Computed values

At the G0W0@ωB97X-D3(BJ)//ωB97X-D3(BJ) level, gaseous Co(CO)(NO)(py) (name: carbonyl(nitrosyl)(pyridine)cobalt) (remark: not checked against measurements; spin-contaminated) shows a binding energy of occupied level 31 (counted from the highest, with levels of like energy grouped) of 18.3 eV, a binding energy of occupied level 32 (counted from the highest, with levels of like energy grouped) of 18.8 eV, a binding energy of occupied level 33 (counted from the highest, with levels of like energy grouped) of 19.4 eV, a binding energy of occupied level 34 (counted from the highest, with levels of like energy grouped) of 21.2 eV, a binding energy of occupied level 35 (counted from the highest, with levels of like energy grouped) of 21.6 eV and a binding energy of occupied level 36 (counted from the highest, with levels of like energy grouped) of 25.3 eV.